DFT results

K3Ti8O8N4 (P-3m1) by r²SCAN -> calculated band gap 0.00 eV
Cs3SbO4 (Pmmn) by HSE06 -> calculated band gap 4.64 eV